First-principles data

Within r²SCAN, Ag₅F₂PdPt₄ (space group P3̄m1) is found to have a volume of 14.9 Å³ per atom. As₃CsZr₂ (space group P3̄m1) was studied in r²SCAN, where its density equals 5.72 g/cm³, its energy above competing phases equals 27 meV/atom, its cohesive energy equals 4.50 eV/atom and its states at Fermi level equals 0.21 per eV per atom. Within r²SCAN, AsNbO₄ (space group P2₁/c) is found to have an energy of formation of -2.18 eV per atom. Within r²SCAN, BiNb₄PbTa₁₉ (space group P4mm) (no spin) is found to have a volume of 19.1 Å³ per atom. Within r²SCAN, Li₂WO₄·H₂O (space group Pna2₁) is found to have a calculated band gap of 5.58 eV. The (001) surface of Co8Pt16BP3 (space group P4/mmm) (slab: large) was studied in learned potential, on a structure that it relaxed and DFT didn't, where its adsorption energy of H2O by a learned potential, on a structure that it relaxed and DFT didn't equals -0.49 eV, its adsorption energy of NH3 by a learned potential, on a structure that it relaxed and DFT didn't equals -1.32 eV and its adsorption energy of H2O less that of NH3 by a learned potential, on a structure that it relaxed and DFT didn't equals 0.83 eV. Zr2TiN4 (space group Pnma) was studied in HSE06, where its energy of formation equals -1.54 eV per atom. HfN₃Ti₂ (space group P6₃/mmc) was studied in r²SCAN, where its bulk modulus equals 287 GPa.